Calculated properties

| Crystal | Symmetry | Method | Result | experiment |
|---|---|---|---|---|
| Nb9O21(AsO4) | I-4 | r²SCAN+rVV10 | mass density 4.63 g/cm³; E_compound − E_competing phases 2 meV atom⁻¹; cohesive energy E_c 6.61 eV per atom | - |
| GeSi2N4 | Cc, No. 9 | DFT (r2SCAN) | mass density 3.97 g/cm³; E_compound − E_competing phases 4 meV atom⁻¹; cohesive energy E_c 5.53 eV per atom | - |
| YMn2O4 | R3m | DFT (r2SCAN) | mass density 4.91 g/cm³; cohesive energy E_c 5.82 eV per atom | - |
| AlGeSe | P6_3mc, No. 186 | r²SCAN+rVV10 | mass density 4.10 g/cm³; E_compound − E_competing phases 11 meV atom⁻¹; cohesive energy E_c 4.08 eV per atom | - |
| Ba2Cu2Se3 | P42_12, No. 90 | DFT (r2SCAN) | mass density 5.02 g/cm³; E_compound − E_competing phases 39 meV atom⁻¹; cohesive energy E_c 4.17 eV per atom; N(E_F) 0.02 per eV per atom | - |
| GaNbO3 | P2_1/c, No. 14 | DFT (r2SCAN) | mass density 5.71 g/cm³; E_compound − E_competing phases 111 meV atom⁻¹; cohesive energy E_c 5.83 eV per atom | - |
| ZrV2O6 | Pbcn, No. 60 | r²SCAN+U | mass density 5.19 g/cm³; E_compound − E_competing phases 9 meV atom⁻¹ | - |
| bismuth trisulfide | P2_1/m, No. 11 | r²SCAN+rVV10 | mass density 6.26 g/cm³; cohesive energy E_c 3.29 eV per atom | Bi2S3 (Pnma): cohesive energy 1393.7 kJ/mol (298 K, standard enthalpy of atomisation); Bi2S3 (bismuthinite, stibnite type, Pnma): density 6.8081 g/cm³ (299 K, X-ray diffraction) |